DFT results

## Ga3Zn4MgY2 in #115
DFT (r2SCAN) results
ε′(633 nm): 0.63
imaginary relative permittivity (2nk) at 633 nm: 22

## RhPdZn6 in Fmmm
DFT (r2SCAN) results
imaginary dielectric function ε2 (interband only) at 0.5 eV: 124
imaginary dielectric function ε2 (interband only) at 0.75 eV: 47
imaginary dielectric function ε2 (interband only) at 1 eV: 42
imaginary dielectric function ε2 (interband only) at 1.25 eV: 32
imaginary dielectric function ε2 (interband only) at 1.5 eV: 21
imaginary dielectric function ε2 (interband only) at 2 eV: 13